Within r2SCAN, with independent particles, Th3Co2Sn7 (No. 65) is found to have a film's extinction coefficient k at 193 nm of 2.62 and a film's refractive index n at 193 nm of 1.31.
AsTe3 (R-3m) was studied in r2SCAN+rVV10, with independent particles, where its film's extinction coefficient k at 193 nm equals 0.43 and its film's refractive index n at 193 nm equals 1.66.
Ca11Cu4In9 (No. 65) was studied in r2SCAN, with independent particles, where its film's extinction coefficient k at 193 nm equals 1.57 and its film's refractive index n at 193 nm equals 0.84.
Within r2SCAN with the gap of HSE06, with independent particles, ZnGaAlS4 (No. 82) is found to have a film's extinction coefficient k at 193 nm of 1.42 and a film's refractive index n at 193 nm of 3.06.
Gd5Mo2O12 (No. 12) was studied in r2SCAN with the gap of HSE06, with independent particles, where its film's extinction coefficient k at 193 nm equals 0.62 and its film's refractive index n at 193 nm equals 2.33.
Ti3C2S (No. 194) was studied in r2SCAN+rVV10, with independent particles, where its film's extinction coefficient k at 193 nm equals 1.95 and its film's refractive index n at 193 nm equals 1.91.
Within r2SCAN, with independent particles, V2AlN (No. 194) is found to have a film's extinction coefficient k at 193 nm of 2.54, a film's refractive index n at 193 nm of 1.75 and a thickness for an optical density of 3 at 193 nm of 42 nm.
Within r2SCAN+D4 with the gap of HSE06, with independent particles, Sb2Si2Te5 (P-3m1) is found to have a film's extinction coefficient k at 193 nm of 1.51 and a film's refractive index n at 193 nm of 1.32.
Mn4Ta2O9 (P-3c1) was studied in r2SCAN+U with the gap of HSE06, with independent particles, where its film's extinction coefficient k at 193 nm equals 0.63 and its film's refractive index n at 193 nm equals 2.44.
Within r2SCAN, with independent particles, V5C2 (No. 15) is found to have a film's extinction coefficient k at 193 nm of 2.62 and a film's refractive index n at 193 nm of 1.88.
Within r2SCAN+rVV10 with the gap of HSE06, with independent particles, Al2BiAs (No. 122) is found to have a film's extinction coefficient k at 193 nm of 2.54 and a film's refractive index n at 193 nm of 1.14.
CaNiIn3 (No. 62) was studied in r2SCAN, with independent particles, where its film's extinction coefficient k at 193 nm equals 2.01, its film's refractive index n at 193 nm equals 0.80 and its thickness for an optical density of 3 at 193 nm equals 57 nm.
Within r2SCAN+rVV10, with independent particles, Ba5CdZn2 (No. 140) is found to have a film's extinction coefficient k at 193 nm of 1.07 and a film's refractive index n at 193 nm of 0.65.
La6Mg23P (No. 225) was studied in r2SCAN, with independent particles, where its film's extinction coefficient k at 193 nm equals 1.56 and its film's refractive index n at 193 nm equals 0.40.
Within r2SCAN, with independent particles, LaScZn4 (P6/mmm) is found to have a film's extinction coefficient k at 193 nm of 2.24, a film's refractive index n at 193 nm of 0.89 and a thickness for an optical density of 3 at 193 nm of 51 nm.
Within r2SCAN, with independent particles, Hf2FeSi2 (No. 12) is found to have a film's extinction coefficient k at 193 nm of 2.13, a film's refractive index n at 193 nm of 2.26 and a thickness for an optical density of 3 at 193 nm of 49 nm.
Within r2SCAN+rVV10, with independent particles, hexagonal Nb5Ge3 is found to have a film's extinction coefficient k at 193 nm of 2.34, a film's refractive index n at 193 nm of 2.13 and a thickness for an optical density of 3 at 193 nm of 45 nm.
Pr3BiTe2 (No. 65) was studied in r2SCAN+rVV10, with independent particles, where its film's extinction coefficient k at 193 nm equals 2.14 and its film's refractive index n at 193 nm equals 1.65.
Within r2SCAN, with independent particles, Ti3WN4 (No. 221) is found to have a film's extinction coefficient k at 193 nm of 1.73 and a film's refractive index n at 193 nm of 2.43.
Ti2MoZn (No. 123) was studied in r2SCAN+rVV10, with independent particles, where its film's extinction coefficient k at 193 nm equals 2.46, its film's refractive index n at 193 nm equals 1.25 and its thickness for an optical density of 3 at 193 nm equals 45 nm.
Within r2SCAN with the gap of HSE06, with independent particles, Tl2PbO4 (No. 62) is found to have a film's extinction coefficient k at 193 nm of 1.50 and a film's refractive index n at 193 nm of 2.20.
Within r2SCAN, with independent particles, Li3Sr3Ni4N4 (No. 71) is found to have a film's extinction coefficient k at 193 nm of 0.96 and a film's refractive index n at 193 nm of 1.38.
Within r2SCAN+rVV10, with independent particles, Sb4TeS2 (No. 166) is found to have a film's extinction coefficient k at 193 nm of 1.82 and a film's refractive index n at 193 nm of 1.00.
ScGe2 (scandium digermanide) (No. 63) was studied in r2SCAN, with independent particles, where its film's extinction coefficient k at 193 nm equals 2.47, its film's refractive index n at 193 nm equals 1.35 and its thickness for an optical density of 3 at 193 nm equals 44 nm.
Within r2SCAN with the gap of HSE06, with independent particles, orthorhombic CaHfO3 (Pnma) is found to have a film's extinction coefficient k at 193 nm of 0.10 and a film's refractive index n at 193 nm of 2.66.
Bi4InTe7 (No. 164) was studied in r2SCAN+rVV10, with independent particles, where its film's extinction coefficient k at 193 nm equals 1.15 and its film's refractive index n at 193 nm equals 1.32.
MgSbF5 (No. 14) was studied in r2SCAN with the gap of HSE06, with independent particles, where its film's extinction coefficient k at 193 nm equals 0.14 and its film's refractive index n at 193 nm equals 2.20.
Within r2SCAN+rVV10, with independent particles, Zr2PdSb3 (No. 115) is found to have a film's extinction coefficient k at 193 nm of 2.22 and a film's refractive index n at 193 nm of 1.43.
Within r2SCAN, with independent particles, In3AlSb4 (No. 215) is found to have a film's extinction coefficient k at 193 nm of 2.27 and a film's refractive index n at 193 nm of 0.68.
CaCoN (No. 131) was studied in r2SCAN with the gap of HSE06, with independent particles, where its film's extinction coefficient k at 193 nm equals 1.30, its film's refractive index n at 193 nm equals 1.47 and its thickness for an optical density of 3 at 193 nm equals 84 nm.
Within r2SCAN+rVV10, with independent particles, NdGaSb2 (I-42d) is found to have a film's extinction coefficient k at 193 nm of 2.35 and a film's refractive index n at 193 nm of 0.94.
Within r2SCAN with the gap of HSE06, with independent particles, ScAlO3 perovskite (Pnma) is found to have a film's extinction coefficient k at 193 nm of 0.00 and a film's refractive index n at 193 nm of 2.42.